First-principles data

Q: What does rMS-RPBEl give for ZrIn6 (No. 225)?
A: The DOS within ~0.2 eV of E_F is 0.510 states/eV per atom.

Task: estimate the LAK result for BeCd2ZnSe4 (R3m) (remark: doubtful: it includes the strain energy of another functional's geometry).
Answer: formation energy -0.75 eV atom⁻¹